First-principles data

crystal & space group & system & functional & remark & formation energy [eV] \\
\hline
trigonal GeSb$_4$S$_7$ & P$\bar{3}$m1, no. 164 & neutral native germanium interstitial, 36-atom cell, chemical potentials of the pure elements & HSE & doubtful: it includes the strain energy of another functional's geometry & 2.00 \\
monoclinic Ta$_2$WMo$_2$Si$_3$ & C2/c, no. 15 & neutral molybdenum on the silicon site (next to 4 Mo, 2 Si and 4 Ta), 32-atom cell, chemical potentials of the pure elements & HSE & doubtful: it includes the strain energy of another functional's geometry & 3.18 \\
hexagonal Hf$_5$AgSn$_3$ & P6$_3$/mcm, no. 193 & neutral hafnium on the tin site, 36-atom cell, chemical potentials of the pure elements & SevenNet-l3i5 (machine-learned potential) & - & 1.49 \\
Ti2Pd2Au2InAl & P-4m2 & neutral In-on-Al antisite, 32-atom cell, from the pure elements & r2SCAN+SOC & - & 0.60 \\
monoclinic Cd$_4$Zn$_4$S$_7$Te & Pm, no. 6 & neutral tellurium on the cadmium site (site 4 of 4), 32-atom cell, chemical potentials of the pure elements & HSE & doubtful: it includes the strain energy of another functional's geometry & 3.47 \\
BaMg8Al4 & I4/mmm & neutral Mg vacancy (10-fold site), 52-atom cell, from the pure elements & GGA-PBEsol & doubtful & 0.95 \\
SrMg2WN4 & Pmn21 & neutral Mg interstitial, 32-atom cell, from the pure elements & HSE & doubtful: it includes the strain energy of another functional's geometry & 4.67 \\
orthorhombic Ni$_3$CuAl$_2$ & Cmmm, no. 65 & neutral vacancy on the nickel sublattice (next to 4 Al, 4 Cu and 4 Ni), 36-atom cell, chemical potentials of the pure elements & PET-OMat-S (machine-learned potential) & - & 1.43 \\
tetragonal Cu$_2$SiSe$_4$ & I$\bar{4}$2m, no. 121 & neutral vacancy on the copper sublattice, 35-atom cell, chemical potentials of the pure elements & r2SCAN+D4 & - & 1.45 \\
tetragonal Cd$_2$OTe & I$\bar{4}$2d, no. 122 & neutral vacancy on the cadmium sublattice, 32-atom cell, chemical potentials of the pure elements & HSE & doubtful: it includes the strain energy of another functional's geometry & 2.04 \\
hexagonal Sc$_3$Ir$_2$In$_3$ & P$\bar{6}$2m, no. 189 & neutral vacancy on the indium sublattice, 24-atom cell, chemical potentials of the pure elements & SCAN & doubtful: it includes the strain energy of another functional's geometry & 1.99 \\
Pd4GaAl3 & R3 & neutral Ga vacancy, 32-atom cell, from the pure elements & HSE & doubtful: it includes the strain energy of another functional's geometry & 2.52 \\
triclinic CuMnGaS$_3$ & P1, no. 1 & neutral copper on the gallium site, 36-atom cell, chemical potentials of the pure elements & PET-OMat-S+D3(BJ) (machine-learned potential) & - & 1.14 \\
cubic Co$_2$AlGe & Fm$\bar{3}$m, no. 225 & neutral germanium on the aluminum site, 32-atom cell, chemical potentials of the pure elements & PET-OMat-S (machine-learned potential) & - & 1.26 \\
monoclinic Mo$_4$S$_5$Te$_3$ & Pm, no. 6 & neutral molybdenum on the tellurium site (site 1 of 3), 24-atom cell, chemical potentials of the pure elements & SevenNet-0+D3(BJ) (machine-learned potential) & - & 2.65 \\
trigonal ZrSn$_4$S$_4$Se$_6$ & P3m1, no. 156 & neutral zirconium on the tin site (site 3 of 4), 45-atom cell, chemical potentials of the pure elements & LDA & doubtful: it includes the strain energy of another functional's geometry & -2.21 \\
orthorhombic Zr$_3$Ni$_4$Sb$_2$As$_2$ & Fmm2, no. 42 & neutral vacancy on the antimony sublattice, 33-atom cell, chemical potentials of the pure elements & GGA-PBEsol & doubtful: it relaxed to a cell whose proportions differ from the given one's by over 8% & 4.35 \\
orthorhombic indium tantalate & Cmmm, no. 65 & neutral vacancy on the tantalum sublattice, 24-atom cell, chemical potentials of the pure elements & SevenNet-l3i5 (machine-learned potential) & - & 16.51 \\
rhombohedral GaAl$_6$As$_6$Sb & R3m, no. 160 & neutral antimony on the aluminum site (site 4 of 6), 42-atom cell, chemical potentials of the pure elements & PET-MAD-S 1.6+D3(BJ) (machine-learned potential) & - & 2.88 \\
tetragonal Sc$_3$ZrSb$_2$ & P$\bar{4}$m2, no. 115 & neutral antimony on the scandium site (5-fold site), 24-atom cell, chemical potentials of the pure elements & MACE-MPA-0 (machine-learned potential) & - & 2.11 \\
VSbO5 & C2/c & neutral V vacancy, 28-atom cell, from the pure elements & N12 & doubtful: it includes the strain energy of another functional's geometry & 12.69 \\
orthorhombic TiNbWRu & Pmmm, no. 47 & neutral niobium on the ruthenium site, 32-atom cell, chemical potentials of the pure elements & GGA-PBEsol & - & 1.20 \\
triclinic In$_6$AlSb$_7$ & P1, no. 1 & neutral vacancy on the indium sublattice (site 2 of 6), 28-atom cell, chemical potentials of the pure elements & r²SCAN & doubtful & 2.87 \\
trigonal Sn$_4$Ge$_2$STe$_5$ & P3m1, no. 156 & neutral vacancy on the tin sublattice (site 2 of 4), 36-atom cell, chemical potentials of the pure elements & HSE & doubtful: it includes the strain energy of another functional's geometry & 0.95 \\
Ta4Mo2RuCo & R-3m & neutral Mo-on-Ta antisite (next to 3 Co, 4 Mo and 1 Ru), 32-atom cell, from the pure elements & SOGGA & doubtful: it includes the strain energy of another functional's geometry & 0.79 \\
triclinic La$_{13}$Zn$_2$ & P$\bar{1}$, no. 2 & neutral native lanthanum interstitial, La-rich environment, 30 atoms per supercell & r²SCAN & - & 0.78 \\
orthorhombic SrCaMnSe$_3$ & Cmcm, no. 63 & neutral vacancy on the selenium sublattice (6-fold site), 36-atom cell, chemical potentials of the pure elements & GGA-PBEsol & not the ground state & 4.01 \\
monoclinic AgCuSnTe$_3$ & P2$_1$/m, no. 11 & neutral tellurium on the silver site, 24-atom cell, chemical potentials of the pure elements & r²SCAN & doubtful: the cells may differ in a second way, such as a distortion that only some of them made, so their differences needn't come from the stated change & 0.48 \\
orthorhombic Sn$_2$Ge$_3$SiN$_8$ & Imm2, no. 44 & neutral vacancy on the tin sublattice, 28-atom cell, chemical potentials of the pure elements & GGA-PBEsol & - & 6.64 \\
tetragonal ZrIrGa$_5$ & P4/mmm, no. 123 & neutral vacancy on the iridium sublattice, 28-atom cell, chemical potentials of the pure elements & r²SCAN & - & 2.02 \\
tetragonal Pd$_2$AgCu$_5$ & I4/mmm, no. 139 & neutral vacancy on the palladium sublattice, 32-atom cell, chemical potentials of the pure elements & PET-MAD-S 1.6 (machine-learned potential) & - & 1.75 \\
monoclinic Ba$_2$SiSe$_5$ & Cm, no. 8 & neutral vacancy on the silicon sublattice, 32-atom cell, chemical potentials of the pure elements & r²SCAN & doubtful: the cell, or its vacuum, may be too small for this result & 3.46 \\